Zn4TeSe3 [P-43m] | vdW-DF-cx | longitudinal wave speed c_L in a polycrystal 4.131 km/s | transverse elastic wave velocity in the polycrystal 2.081 km/s | Debye temperature from elastic constants 238.2 K
B2 GaRu [Pm-3m, No. 221], same cell size and shape as RuAl | PET-OMAD-S (machine-learned potential) | longitudinal wave speed c_L in a polycrystal 5.672 km/s | transverse elastic wave velocity in the polycrystal 2.959 km/s | Debye temperature from elastic constants 417.6 K
lithium fluoride, at 5 GPa | PET-OMAD-S (machine-learned potential) | longitudinal wave speed c_L in a polycrystal 7.681 km/s | transverse elastic wave velocity in the polycrystal 4.622 km/s | Debye temperature from elastic constants 775.6 K [observed: LiF (Fm-3m) at ambient pressure: longitudinal speed of sound 7.2 km/s (298 K), Debye temperature 734 K (from elastic constants, limit T to 0 K); LiF (NaCl structure, Fm-3m) at ambient pressure: transverse speed of sound 4.305 km/s (polycrystal, derived from elastic constants and density, VRH average)]
B1 barium monosulfide | PBE | longitudinal wave speed c_L in a polycrystal 4.195 km/s | transverse elastic wave velocity in the polycrystal 2.403 km/s | Debye temperature from elastic constants 247.3 K
cubic AgMo3 [Pm-3m, No. 221] | EAM (force field) | longitudinal wave speed c_L in a polycrystal 4.811 km/s | transverse elastic wave velocity in the polycrystal 2.252 km/s | Debye temperature from elastic constants 290.6 K
cubic lead monotelluride [Fm-3m, No. 225], same cell size and shape as BaTe | PET-OMAD-S (machine-learned potential) | longitudinal wave speed c_L in a polycrystal 2.153 km/s | transverse elastic wave velocity in the polycrystal 1.375 km/s | Debye temperature from elastic constants 129.6 K [observed: unstrained PbTe (cubic, Fm-3m): Debye temperature 125 K (single crystal); unstrained PbTe (rock-salt, Fm-3m): longitudinal speed of sound 2910 m/s (ultrasonic), transverse speed of sound 1610 m/s, or 1.61 km/s (ultrasonic)]
rock-salt MgS [Fm-3m], at 5 GPa | PET-OMAD-S (machine-learned potential) | longitudinal wave speed c_L in a polycrystal 8.271 km/s | transverse elastic wave velocity in the polycrystal 4.804 km/s | Debye temperature from elastic constants 624.7 K
cubic NiW3 [Pm-3m, No. 221] | EAM (force field) | longitudinal wave speed c_L in a polycrystal 3.665 km/s | transverse elastic wave velocity in the polycrystal 1.678 km/s | Debye temperature from elastic constants 224.1 K